{"compound": "wurtzite InN", "space_group": "P63mc", "system": "Hf on In's site, charge +1", "method": "r2SCAN", "smallest eigenvalue of the on-site force-constant matrix of Hf [eV/Å²]": 24.4, "on-site IFC of Hf (intermediate axis) [eV/Å²]": 26.4, "on-site force constant of Hf along the stiffest direction [eV/Å²]": 26.4}